Computed values

Formula; Space group; Method; Result
monoclinic Ba2Ag2Al; C2/c; r²SCAN; elastic constant C46 2.8 GPa
orthorhombic potassium aurate (KAuO2); Pmmm; r²SCAN; "elastic constant C11 267 GPa; elastic constant C12 13.1 GPa; elastic constant C13 45.4 GPa; elastic constant C22 52.0 GPa; elastic constant C23 29.0 GPa; elastic constant C33 125 GPa"
tetragonal Mn3NiIr12; P4/mmm; r²SCAN; "elastic constant C11 454 GPa; elastic constant C12 218 GPa; elastic constant C13 208 GPa; elastic constant C33 455 GPa; elastic constant C44 209 GPa; elastic constant C66 216 GPa"
CuAu3Zn2; Cmmm; r²SCAN; "elastic constant C44 56.7 GPa; elastic constant C55 57.1 GPa; elastic constant C66 1.9 GPa"
Zr2TiNi2Pd2As4; Pm; r²SCAN; elastic constant C46 0.1 GPa
orthorhombic La3OsO7; Cmcm; r²SCAN; "elastic constant C11 265 GPa; elastic constant C12 103 GPa; elastic constant C13 114 GPa; elastic constant C22 164 GPa; elastic constant C23 45.7 GPa; elastic constant C33 261 GPa"
orthorhombic NiRh2Pt5; Fmmm; r²SCAN; "elastic constant C44 119 GPa; elastic constant C55 61.5 GPa; elastic constant C66 123 GPa"
Ag2BiInS4; Pmn21; r2SCAN+rVV10; "elastic constant C44 4.4 GPa; elastic constant C55 11.1 GPa; elastic constant C66 13.6 GPa"
monoclinic C7H8O; P2_1; r2SCAN+rVV10; "elastic constant C11 15.7 GPa; elastic constant C12 10.7 GPa; elastic constant C13 6.3 GPa; elastic constant C22 21.2 GPa; elastic constant C23 8.1 GPa; elastic constant C33 15.5 GPa"
monoclinic WAl4; Cm; r²SCAN; "elastic constant C44 69.6 GPa; elastic constant C55 80.7 GPa; elastic constant C66 79.7 GPa; elastic constant C15 17.8 GPa; elastic constant C25 -2.1 GPa; elastic constant C35 13.9 GPa"
orthorhombic TaVO4; Cmmm; r2SCAN+U; "elastic constant C44 92.3 GPa; elastic constant C55 104 GPa; elastic constant C66 42.5 GPa"
trigonal potassium tellurite (K2TeO3); P-3; r²SCAN; elastic constant C15 -2.0 GPa
rhombohedral Ca3Sb2Te2S4; R-3m; r2SCAN+rVV10; "elastic constant C11 96.5 GPa; elastic constant C12 25.1 GPa; elastic constant C13 22.7 GPa; elastic constant C33 52.0 GPa; elastic constant C44 20.7 GPa; elastic constant C14 -7.6 GPa"
Ba2CaCuMn2F14; C2/c; r2SCAN+U; elastic constant C46 -0.2 GPa
triclinic C17H11LaO11; P-1; r2SCAN+rVV10; "elastic constant C44 14.4 GPa; elastic constant C55 26.1 GPa; elastic constant C66 17.1 GPa; elastic constant C14 -1.5 GPa; elastic constant C15 -5.8 GPa; elastic constant C16 9.0 GPa"
monoclinic Ni3Rh3Ir2; C2/m; r²SCAN; "elastic constant C44 162 GPa; elastic constant C55 159 GPa; elastic constant C66 82.0 GPa; elastic constant C15 -2.9 GPa; elastic constant C25 -7.1 GPa; elastic constant C35 7.2 GPa"